Simulation summary

tetragonal Co4Sc3Ta [P4/mmm, tetragonal], +1% biaxial strain in the (001) plane; r²SCAN; atomic volume 15.0 Å³ per atom